{"compound": "loss of one H atom from adsorbed HCOOH to the Mo(111) surface, leaving HCOO* and H*", "method": "RPBE//rev-vdW-DF2", "remark": "not checked against measurements", "reaction energy for separately adsorbed reactants and products [eV]": -1.08}
{"compound": "clean ruthenium (0001) surface", "system": "reaction MoO2Cl2 → MoO2Cl* + Cl*, 1.01 nm² cell", "method": "rev-vdW-DF2//r2SCAN+rVV10", "remark": "not checked against measurements", "ΔE, separated reactants → adsorbed products, annealed surface [eV]": -3.64}
{"compound": "amorphous SiO2 with 4.1 OH per nm²", "system": "reaction [C6H4N3]* + MoO2Cl2 → Cl* + [C6H4N3]MoO2Cl at a full inhibitor layer of benzotriazole (bound by benzotriazole + OH* → C6H4N3* + H2O; 2.1 per nm²), less one molecule per cell,, 1.45 nm² cell", "method": "optB88-vdW//r2SCAN+rVV10", "remark": "not checked against measurements; one patch of a glass that a learned potential made; the reference layer relaxed to a lower form; the slab has a lower form", "reaction energy from the separated reactants to the adsorbed products [eV]": -0.32}
{"compound": "dissociation of adsorbed HCl into adsorbed Cl and H on Ir(111) with 5.8 preadsorbed CO per nm²", "system": "1.03 nm² cell", "method": "r2SCAN+rVV10//rev-vdW-DF2", "remark": "not checked against measurements", "reaction energy for separately adsorbed reactants and products [eV]": -1.12}